Calculated properties

amorphous In2O3, O atom (bonded to 4 In at 2.10 to 2.19 Å), defect-free, quenched sample 7 | r2SCAN with semicore states (remark: such values missed their lab check; a learned potential made the glass) | oxygen-17 quadrupolar coupling C_Q: -1.58 MHz
In-Zn-O in the amorphous phase (In:Zn at. ratio 1:2), In atom (bonded to 6 O; 3.37 Å from the defect) at interstitial H (charge -1; as H on metal; nearest metals Zn at 1.8 Å, In at 2.0 Å, Zn at 2.8 Å, Zn at 3.0 Å and In at 3.0 Å) | HSE06 on r2SCAN geometries (remark: such values missed their lab check, which had only other elements; a learned potential made the glass; usually not the lowest form at this charge) | ¹¹⁵In nuclear quadrupole coupling constant (C_Q): 203 MHz
gas-phase dissociative electron attachment e⁻ + Mg(NHMe)(NEtMe) → Mg(NEtMe) + NHMe⁻ | PBE0-D3(BJ)//ωB97X-D3(BJ) (remark: not checked against measurements) | thermodynamic threshold energy at 0 K: 2.70 eV
(111)-oriented Si slab with one Si-H bond per top atom, to which 2.6 HCl per nm² is then added, recoil ejection of Si from the surface, kick along the outward normal to the Si atom and not to its ligands, which has 1 Si-Si and 3 Si-Cl bonds to the surface or its ligands and lies 0.82 Å below the highest atom, 1.15 nm² cell at 0 K | PBEsol on r2SCAN geometries (remark: the same calculation in r2SCAN missed its lab check on differences between elements' cohesive energies) | unrelaxed removal energy of neutral Si (all atoms fixed): 12.32 eV
one Nb atom on free-standing monolayer 1H-WSe2 with two neighbouring empty Se columns, where it lands | r2SCAN+rVV10 | net atomic charge of Nb from Bader analysis: 0.78 e | μ_Nb (Hirshfeld): 0.02 μ_B | total spin magnetic moment: 1 μ_B | nearest-neighbor Nb–W distance: 2.58 Å | nearest-neighbor Nb–Se distance: 2.71 Å
the reaction Ir(EtCp)(chd)* + O* → Ir(cyclo[C(CHCH3)CHCHCHCH])(chd)* + OH* on Ir(211) precovered with 7.7 O per nm², 1.82 nm² cell, chd: 1,3-cyclohexadiene | r2SCAN+rVV10//rev-vdW-DF2 (remark: the same calculation in rev-vdW-DF2 missed its lab check on clean surfaces' barriers; the clean surface's cell may differ in width) | ΔEa,app (covered − clean), with gas-phase reference states: 3.55 eV
amorphous In-Zn oxide (In:Zn = 1:5), Zn atom (bonded to 4 O; 2.74 Å from the defect) at interstitial H (charge -1; as a hydroxyl; nearest metals Zn at 2.4 Å, Zn at 2.4 Å, In at 2.6 Å, Zn at 2.7 Å and In at 2.9 Å) | HSE06 on r2SCAN geometries (remark: such values missed their lab check; a learned potential made the glass; it may ionize in a larger cell; metals trap two of the electrons, and in HSE06 such forms are almost never as stable as charge +1) | ⁶⁷Zn NQCC (C_Q): 18.6 MHz
In-Zn-O in the amorphous phase (In:Zn at. ratio 5:1), In atom (bonded to 5 O; 2.86 Å from the defect) at interstitial H (charge -1; as H on metal; nearest metals In at 1.9 Å, In at 2.0 Å, In at 2.9 Å, Zn at 3.1 Å and Zn at 3.4 Å) | HSE06 on r2SCAN geometries (remark: such values missed their lab check, which had only other elements; a learned potential made the glass; usually not the lowest form at this charge) | ¹¹⁵In nuclear quadrupole coupling constant (C_Q): 289 MHz
zircon-type HfSiO4, rhenium substitutional on hafnium (Re_Hf) | DFT-r2SCAN | shortest Re–O separation, defect charge +3: 1.95 Å | off-centre displacement of the Re atom at charge +3: 0.01 Å | shortest Re–O separation, defect charge +2: 2.02 Å | off-centre displacement of the Re atom at charge +2: 0.01 Å | shortest Re–O separation, defect charge +1: 2.00 Å | off-centre displacement of the Re atom at charge +1: 0.17 Å
SiHI2 on CO-precovered (5.7 nm⁻²) Ni-terminated δ-Ni2Si(100), b<a<c, 1.05 nm² surface supercell | optB88-vdW//rev-vdW-DF2 (remark: the same calculation in rev-vdW-DF2 missed its lab check on clean surfaces; the layer rearranges into a higher form than its reference, and a lower one may exist; an adsorbed state may be short-lived) | ΔΔE_ads vs. clean surface (positive = weaker binding): 0.71 eV
α-cristobalite SiO2(101) with a single-silanol density of 4.9 nm⁻², band of the Si-O stretch of OH bonded to Si (mixed with the motion of the slab's own bonds; bend of OH bonded to Si; the higher in wavenumber of 2 such; 6 modes per cell) at the reacting site before the step O-MoOCl3* + H2O → O-MoOCl2(OH)* + HCl (earlier: MoOCl4 binds at O-H and loses Cl as HCl), 1.6 nm² supercell | DFT-PBEsol | bond length averaged over the stretching bonds: 1.630 Å
alpha-Al2O3 (space group R-3c), manganese interstitial (Mn_i), minimum-energy geometry along the jump path | DFT-PBEsol (remark: a rival form or path lies close; the supercell may bias an open shell's anisotropy; not checked against measurements) | lowest principal value of the force dipole tensor at defect charge q = +1, Fermi level at the top of the valence band (positive when it dilates the crystal): 9.7 eV | middle eigenvalue of the elastic dipole tensor, charge state +1, EF at the valence band maximum (positive for lattice expansion): 9.7 eV | largest elastic dipole eigenvalue at charge +1, Fermi energy at the valence-band maximum (positive if the lattice expands): 21.5 eV
bare RuO2(110), recoil ejection of O from the surface, kick along the outward normal to the O atom, which has 2 O-Ru bonds to the surface and is outermost, 1.18 nm² cell at 0 K, one trajectory after a recoil of 6.021 eV | r2SCAN molecular dynamics | kinetic energy of O along the surface normal at t = 6.6 fs: 4.51 eV | kinetic energy of O along the surface normal at t = 14.87 fs: 2.53 eV | kinetic energy of O along the surface normal at t = 26.24 fs: 1.21 eV | kinetic energy of O along the surface normal at t = 39.36 fs: 0.71 eV | kinetic energy of O along the surface normal at t = 60.36 fs: 0.43 eV
gaseous CoCl2(NMe3), name: dichloro(trimethylamine)cobalt | binary-encounter-Bethe (BEB) theory on G0W0 levels//ωB97X-D3(BJ) (remark: not checked against measurements) | electron-impact total ionization cross section (TICS) at 70 eV: 20.6 Å² | electron-impact total ionization cross section (TICS) at 100 eV: 20.4 Å² | electron-impact total ionization cross section (TICS) at 200 eV: 16.8 Å² | electron-impact total ionization cross section (TICS) at 500 eV: 10.2 Å² | electron-impact total ionization cross section (TICS) at 1000 eV: 6.32 Å²
prereaction complex for the ligand exchange Mo(CH3)Cl3(g) + Al(CH3)3(g) → Mo(CH3)2Cl2(g) + Al(CH3)2Cl(g), S = 1 | ωB97M-V//ωB97X-D3(BJ) (remark: not checked against measurements) | H − H(separated reactants) at 298 K: -36.0 kJ/mol
antipolar Pbca-ZrO2 with 12.5% of the host cations replaced by scandium and 3.12% of the oxygen sites left vacant to compensate, coherent with the (001) plane of the polar phase at -2% biaxial strain, in its own most stable orientation, one SQS supercell (Zr28Sc4O62) | HSE06 on r2SCAN+rVV10 geometries (remark: not checked against measurements; the polar phase is strongly distorted) | relative energy with respect to the ferroelectric Pca2_1 film: -26.2 meV per formula unit
NO adsorbed on Rh(111) precovered with 1.9 (MeCp) per nm², 1.57 nm² cell | rev-vdW-DF2 (remark: this method missed its lab check on clean surfaces) | adsorption energy ΔE_ads (exothermic negative): -2.78 eV
the gas-phase protolysis Ti(N(CH3)2)3Cp + HCOOH → Ti(N(CH3)2)2(HCOO)Cp + HN(CH3)2 | PW6B95-D3(BJ)//ωB97X-D3(BJ) (remark: the same calculation in ωB97M-V missed its lab check on activation energies; a lower saddle may exist) | TS enthalpy at 298 K relative to separated reactants (singlet pathway, step 1 of 2): -49.7 kJ/mol
the reaction TiI* → Ti* + I* on Al-terminated Al3Ti(110) precovered with 10.7 C per nm², 1.4 nm² cell | harmonic transition-state theory on rev-vdW-DF2 (remark: this method missed its lab check on clean surfaces' barriers; the surface itself rearranges; the layer has a lower arrangement that the search missed; may include a further rebuilding of the surface) | log10 of the rate constant of the forward reaction in s⁻¹ at 200 °C: 9.3 | log10 of the rate constant of the forward reaction in s⁻¹ at 300 °C: 9.8 | log10 of the rate constant of the forward reaction in s⁻¹ at 400 °C: 10.1
gas-phase dissociative electron attachment e⁻ + Mg(OEt)2 → Mg(OEt) + OEt⁻ | CCSD(T)//ωB97X-D3(BJ) (remark: not checked against measurements) | thermodynamic threshold energy at 0 K: 2.50 eV
abstraction reaction In(CH3)3 + F → In(CH2)(CH3)2 + HF in the gas phase | transition-state theory with Eckart tunneling on ωB97M-V//ωB97X-D3(BJ) (remark: in ωB97M-V at 300 °C it's limited by collisions, so only an upper bound; overstated, as the saddle lies below the reactants; the pair may be trapped as a complex) | log₁₀ reaction probability per collision (100 °C, high-pressure limit): 0.0 | log₁₀ reaction probability per collision (200 °C, high-pressure limit): 0.0 | log₁₀ reaction probability per collision (300 °C, high-pressure limit): 0.0 | log₁₀ reaction probability per collision (400 °C, high-pressure limit): 0.0
adsorbate-free cubic-phase TaN(100) with structural distortion, surface Ta atom (bonded to 5 N, and to C of the adsorbate; 0.6 Å below the adsorbate-free surface's top heavy atom) beside intact adsorbed Pt(MeCp)Me3, adsorbate coverage of 0.65 per nm² | r2SCAN ΔSCF on r2SCAN+rVV10 geometries (remark: its lab check passed, but had no case like this; the thin slab distorts; the surface is metastable, as it has a lower form; partly dissociated, with a bond stretched by over 18%; the slab is probably too thin, so it may be 0.4 eV off) | Ta 4f7/2 core-level shift with respect to the substrate line: -0.03 eV | initial-state contribution to the Ta 4f7/2 core-level shift relative to the substrate peak: -0.11 eV | final-state relaxation term in BE(Ta 4f7/2) − BE(substrate Ta 4f7/2): 0.08 eV
NiSi2 (space group Fm-3m), fluorite structure, (001)[100] shear, other stress components relaxed | DFT-r2SCAN | Si–Si distance for the most elongated Si–Si neighbor pair under 0% shear strain: 2.692 Å | Si–Si distance for the most elongated Si–Si neighbor pair under 1.4% shear strain: 2.708 Å | Si–Si distance for the most elongated Si–Si neighbor pair under 3.5% shear strain: 2.729 Å | Si–Si distance for the most elongated Si–Si neighbor pair under 7% shear strain: 2.750 Å | Si–Si distance for the most elongated Si–Si neighbor pair under 10.5% shear strain: 2.773 Å | Si–Si distance for the most elongated Si–Si neighbor pair under 14% shear strain: 2.817 Å
tetragonal BaTiO3, platinum substitutional on titanium (Pt_Ti) | r2SCAN with HSE06 band edges (remark: the perfect host is probably unstable at 0 K; not converged with the cell's size; spin-orbit coupling matters here, and is left out; less sure for a partly filled d or f shell; a charge may not be stable; the host's gap is unsure) | (3+/2+) level relative to the valence band maximum: 0.60 eV | (3+/2+) level's depth below the conduction band minimum: 2.70 eV
the reaction Mo(N(CH3)2)4* → Mo(N(CH3)2)3* + N(CH3)2* on Si-terminated tetragonal MoSi2(112) precovered with 4.8 CH3 per nm², 1.65 nm² cell | harmonic transition-state theory on RPBE//rev-vdW-DF2 (remark: the surface itself rearranges; the layer rearranges into a higher form than its reference, and a lower one may exist; DFT didn't follow the whole path; may be too fast, as any rise to the separated fragments isn't counted; the reactant is unbound in this method, so this means little) | log10 of the rate constant of the forward reaction in s⁻¹ at 200 °C: -46.0 | log10 of the rate constant of the forward reaction in s⁻¹ at 300 °C: -36.4 | log10 of the rate constant of the forward reaction in s⁻¹ at 400 °C: -29.6
gaseous NbF5(thf)⁺, doublet, in loosely held pieces, cation of: pentafluoro(tetrahydrofuran)niobium | ωB97X-D3(BJ) | energy of zero-point vibrations: 3.458 eV
Ga-Zn-O in the amorphous phase (Ga:Zn at. ratio 1:2), O atom (bonded to 1 Ga and 2 Zn; to 1 Ga and 3 Zn without the defect; 3.46 Å from the defect) at an O vacancy holding two H (charge 0; as two H on metals; the missing O was bonded to 1 Ga and 3 Zn; nearest metals Zn at 2.0 Å, Ga at 2.2 Å, Zn at 2.3 Å, Zn at 2.3 Å and Ga at 3.3 Å) | LAK on r2SCAN geometries (remark: such values missed their lab check; a learned potential made the glass) | oxygen-17 quadrupolar coupling C_Q: -2.38 MHz
solid Y(ptac)3(bipy), molecular crystal, space group P-1, 2 formula units per primitive cell, hypothetical packing copied from the Er analogue | r2SCAN+rVV10//rev-vdW-DF2 (remark: the same calculation in rev-vdW-DF2 missed its lab check on differences between like compounds) | sublimation energy at 0 K without ZPE: 226.5 kJ/mol | enthalpy of sublimation at 298 K, estimated as the static sublimation energy minus 2RT: 221.6 kJ/mol
Pb2ZrTiO6 (space group R3m), iridium substitutional on titanium (Ir_Ti) | r2SCAN with HSE06 band edges | ZPL energy for electron capture by the 0 charge state: 2.07 eV | lattice reorganization energy λ (e⁻ capture, initial q = 0): 0.59 eV | avg. phonon energy (e⁻ capture at q = 0): 70 meV | Huang–Rhys factor S (lower bound, electron capture, q = 0): 8.5 | classical NMP barrier (e⁻ capture, initial charge state 0): 0.92 eV | emission linewidth at 300 K for electron capture by the 0 charge state: 0.51 eV
baddeleyite-type HfO2, barium substitutional on hafnium next to a sulfur substitutional on oxygen (Ba_Hf–S_O), charge -1, spin 1/2, on the O site with 3 Hf at a mean 2.08 Å, about C1 symmetry, nucleus: Hf with 7 O at 2.05 to 2.29 Å, 3.39 Å from the atom with the most spin | PBEsol on HSE06 geometries (remark: this charge is never the stable one) | Voronoi spin population of the atom: -0.002 electrons
NbSi2 (space group P6_222), boron interstitial (B_i) | DFT-PBEsol (remark: not checked against measurements) | formation energy relative to the most stable B site in the extreme Si-rich limit, where a native defect has zero formation energy: 0.12 eV
short-circuited TiN(111)/Pca2_1-HfO2(001)/TiN(111) heterostructure with each electrode terminated by its Ti plane, 8 cation planes thick, rock-salt TiN strained to fit the film, abrupt single-domain model, polarization counted from cubic fluorite, with 1/2 O added and 1/2 H added for each outermost cation at its top interface, polarized away from the top interface, at the interface that the polarization points toward | r2SCAN+rVV10 (remark: not checked against measurements) | out-of-plane separation Δz between the film's outermost cations and the electrode's terminating plane: 2.60 Å | corrugation of the electrode plane nearest the film: 0.25 Å | net Bader charge on the half of the electrode adjacent to the interface: 4.06 e/nm² | mean QTAIM charge of the outermost O atoms in the film: -1.34 e | largest outward offset of the film's O from its terminal cation layer: 1.39 Å